Simulation summary

When the reaction SiI2N(CH3)2* → N(CH3)2* + SiI2* on Si-terminated ZrSi2(021) (axes c < a < b) is calculated with r2SCAN+rVV10//rev-vdW-DF2 (remark: the same calculation in rev-vdW-DF2 missed its lab check; the barrier may be too low, as DFT didn't follow the whole path), the activation barrier from the adsorbed reactant is 0.41 eV. When the vapor-phase oxidative addition reaction between Ir(acac)(CO) and H2S yielding IrH(acac)(SH)(CO) (acac: acetylacetonate) is calculated with ωB97X-D3(BJ), the reaction entropy at 298 K and 1 bar is -153.8 J/(mol K) and the zero-point contribution to the reaction enthalpy is 8.5 kJ/mol. When a freestanding 0.83-nm-thick (110)-oriented thin film of cubic intermetallic PtAl2 in Fm-3m (4-layer slab) is calculated with DFT-r2SCAN (remark: not checked against measurements), the excess energy over the bulk crystal (0 K) is 0.380 eV/atom and the excess energy per nominal surface area (0 K) is 1.49 J/m². We ran rev-vdW-DF2 on N2H4* → 2 NH2* over iridium(111) bearing 1.2 (EtCp) per nm² (supercell area of 1.61 nm²) (remark: this method missed its lab check on clean surfaces' barriers; any barrier to entering the layer is left out) and found that its energy of the transition state relative to the gas-phase reactant is -1.06 eV. We ran r2SCAN+rVV10 on a surface O atom (bonded to Ge, and to In of the adsorbate; level with the adsorbate-free surface's top heavy atom) beside the adsorbed product of the step O-H* + InMe3 → O-InMe2* + CH4 on Ge(100)-2×1 surface saturated with H–Ge–Ge–OH dimers, all oriented the same way within a row (0.78 nm⁻² coverage) (remark: the product may have lower forms) and found that its bond length O-Ge is 1.73 Å and its bond length O-In (to the adsorbate) is 2.09 Å. When a single W adatom on Ti(0001) is calculated with DFT-PBEsol (remark: the same calculation in r2SCAN+rVV10 missed its lab check on barriers; the program warned about an electronic state; functionals disagree on its spin), the hopping diffusion barrier in the easiest direction is 0.180 eV and the barrier for exchange with a surface atom is 0.602 eV. We ran r2SCAN+rVV10 on r2SCAN geometries on one impact of a neutral 25 eV Ne atom on amorphous SiO2 with 1.4 free OH per nm² (incident along the normal, on a line that passes 0.34 Å from O 0.6 Å below the top and 1.46 Å from Si 1.2 Å below the top, slab at 0 K, at the moment of the greatest force on the projectile) (remark: not checked against measurements; one trajectory, not a mean; a learned potential made the glass) and found that its potential energy (relative to the slab at rest and the projectile far away) is 11.49 eV. We ran DFT-PBEsol on cubic cobalt silicide CoSi in P2_13 (B20 structure, [111] uniaxial tensile loading, lateral stresses relaxed to zero) and found that its true tensile stress (at 30% tensile strain) is 32.0 GPa. When a free-standing (111) film of 6 cation layers cut from polar orthorhombic (Pca21) Hf0.5Zr0.5O2 (polar axis c, Hf and Zr in alternate planes, with 1 × (OH⁻ added on the positive face and H⁺ added on the negative face), doped with 1 Ge for Hf per 45 Å² cell, dopants in the middle layers) is calculated with r2SCAN on r2SCAN+rVV10 geometries (remark: not checked against measurements; sensitive to the arrangement of H; its sign can depend on which middle layer the dopants took), the change on doping in the vacuum-level step (polarization's positive face minus polarization's negative face) is 0.27 eV. We ran G0W0@r2SCAN + r2SCAN relaxation energies on Re on the In site in tetragonal ordered In0.5Al0.5P in P-4m2 (remark: spin-orbit coupling matters here, and is left out; less sure for a partly filled d or f shell; not converged with the cell's size; not checked against measurements) and found that its transition level above valence band (+1/0) is 0.97 eV and its transition level above valence band (0/-1) is 2.02 eV. We ran CCSD(T) with a fixed core hole on r2SCAN+rVV10 geometries on a C atom (bonded to O and S) of gaseous carbonyl sulfide (COS) (gas phase, single molecule) and found that its core-level C 1s binding-energy shift (relative to C bonded to 4 H in gaseous CH4) is 4.61 eV. When an F atom (bonded to Ti of the surface; F-surface Ti 1.81 Å) of reacted NF3 (split into NO (with O from the slab, with no bond to the surface) and 3 × F (on Ti)) on clean (101)-oriented anatase-type TiO2 surface (0.86 nm⁻² coverage) is calculated with HSE06 ΔSCF on r2SCAN+rVV10 geometries (remark: its lab check passed, but had no case like this; other products may be lower), the core-level F 1s binding energy (from the vacuum level of the adsorbate-free surface, calibrated to one measured line) is 689.53 eV. When Ru on Sb's site in BiSbTe3 in P2/m (an ordered alloy, with the pure elements as reservoirs) is calculated with r2SCAN+rVV10 with HSE06 band edges (remark: an unsure finite-size correction; not checked against measurements), the formation energy with Fermi level in mid gap is 0.77 eV and the most stable charge with Fermi level in mid gap is -1 e. We ran r2SCAN+rVV10//rev-vdW-DF2 on AlH(CH3)2* dissociation to Al(CH3)2* + H* on the (110) face of Al-terminated Al3Ta carrying 8.6 CH3 per nm² (supercell area of 1.4 nm²) (remark: the same calculation in rev-vdW-DF2 missed its lab check on clean surfaces' barriers; an adsorbed state may be short-lived; the layer has a lower arrangement that the search missed; the layer rearranges into a higher form than its reference, and a lower one may exist) and found that its activation barrier from the adsorbed reactant is 1.30 eV. We ran r2SCAN+rVV10//rev-vdW-DF2 on O3(ads) → O2(ads) + O(ads) on Ru(10-15) at an O precoverage of 8.9 nm⁻² (supercell area of 1.35 nm²) (remark: not checked against measurements; an adsorbed state may be short-lived; it may split as it lands; the layer rearranges into a higher form than its reference, and a lower one may exist; the search may have missed a lower arrangement of the layer) and found that its reaction energy (each species adsorbed separately) is -2.68 eV. When the ligand redistribution ScH2Cl(g) + SiH4(g) → ScH3(g) + SiH3Cl(g) is calculated with collision-limit rate theory on ωB97M-V//ωB97X-D3(BJ) (remark: not checked against measurements; no saddle was found, and the real rate may be far lower), the log10 of an upper bound on the reaction probability per collision (100 °C, high-pressure limit) is -19.8, the log10 of an upper bound on the reaction probability per collision (200 °C, high-pressure limit) is -15.7, the log10 of an upper bound on the reaction probability per collision (300 °C, high-pressure limit) is -12.9 and the log10 of an upper bound on the reaction probability per collision (400 °C, high-pressure limit) is -11.0. We ran HSE06-D3(BJ)//r2SCAN+rVV10 on the ligand transfer Cl* + Zn(C2H5)2 → C2H5* + ZnCl(C2H5), which hands C2H5 to a top Hf atom (originally bonded to 4 O and 3 Cl) on chlorinated (-111) facet of m-HfO2 carrying 9.2 Cl per square nanometre (1.31 nm² supercell) (remark: not checked against measurements; includes the strain of a crowded layer) and found that its reaction energy (from the separated reactants to the separated products, in the surface's lowest form found) is 0.33 eV. When wurtzite ZnS with Ca on 8.33% of the cation sites (stress-free, one quasi-random Zn44Ca4S48 cell, single domain) is calculated with DFT-r2SCAN (remark: not checked against measurements), the piezoelectric constant d33 is 7.3 pm/V, the piezoelectric constant d31 is -3.2 pm/V, the piezoelectric constant d15 is -4.7 pm/V and the piezoelectric constant d33,f of a clamped film (along c) is 4.58 pm/V. We ran DFT-HSE06 on Mo on the Ga site in cubic ordered Ga0.25Al0.75P in P-43m (ordered alloy, elemental reference states for all atomic chemical potentials) (remark: a hybrid suits this metal reservoir poorly; not checked against measurements) and found that its formation energy with Fermi level in mid gap is 2.56 eV, its most stable charge with Fermi level in mid gap is 1 e, its formation energy with Fermi level at valence band top (charge +1) is 1.40 eV, its formation energy with Fermi level at valence band top (charge 0) is 2.72 eV and its formation energy with Fermi level at valence band top (charge -1) is 4.64 eV. When F-43m BP with [Si_B] = 1.3×10²¹ cm⁻³ (3.12% of B sites) (neutral dopants in a periodic supercell, undoped r2SCAN lattice parameters) is calculated with DFT-r2SCAN (remark: the same calculation in HSE06 missed its lab check), the change from spin-orbit coupling in the optical effective mass (undoped host with as many electrons in rigid bands) is 0.0 %. We ran optB86b-vdW on r2SCAN geometries on Fe in solid solution in tetragonal intermetallic Ru2Al3 in I4/mmm (Δμ_i ≤ 0 and vacancy E_f ≥ 0 as the only bounds on the rich limits, no limits from other compounds) (remark: the same calculation in r2SCAN missed its lab check; this route is in doubt) and found that its equilibrium activation energy of diffusion by Ru vacancies, from its most stable site (Ru-rich) is 6.00 eV, its equilibrium activation energy of diffusion by Al vacancies, from its most stable site (Ru-rich) is 2.53 eV, its equilibrium activation energy of diffusion by Ru vacancies, from its most stable site (Al-rich) is 3.53 eV and its equilibrium activation energy of diffusion by Al vacancies, from its most stable site (Al-rich) is 5.63 eV. When a vacant As site close to the coherent, pseudomorphic Al0.25Ga0.75As/GaAs(001) interface (d = 3.5 Å from interface 1 into GaAs, NN: 4 Ga) is calculated with DFT-HSE06 (remark: one site in one model; a metastable level; this method missed its lab check; includes rebonding), the vertical level above valence band of GaAs (charge 0 to -1) is 1.09 eV, the relaxation energy after the vertical transition (charge 0 to -1) is 0.49 eV, the vertical level above valence band of GaAs (charge -1 to 0) is 0.12 eV, the relaxation energy after the vertical transition (charge -1 to 0) is 0.48 eV and the mass-weighted displacement ΔQ between the charge states (0/-1) is 13.9 amu^½ Å. When an N atom (in C6H18N3Ti; bonded to 2 C and Ti, and to Ga of the surface) of the adsorbed product of the step Ti(NMe2)4 → Ti(NMe2)3* + NMe2* on clean GaAs(110) slab (0.74 nm⁻² coverage) is calculated with r2SCAN on r2SCAN+rVV10 geometries (remark: the product may have lower forms), the Bader charge of N (ground state) is -1.24 e, the Bader charge of N (with the core hole, counting its charge) is -1.20 e and the adsorbate's gain of Bader electrons with the core hole (which overstates the charge transfer) is 0.32. When an O vacancy in amorphous In-Ga-Sn-Zn oxide (In:Ga:Sn:Zn = 2:1:1:2) (24 sampled electron trap sites, E_F at the CBM) is calculated with DD-PBE0 (remark: a learned potential made the glass; not checked against measurements), the share of sites whose stable charge is +2 is 58 % and the share of sites whose stable charge is 0 is 42 %.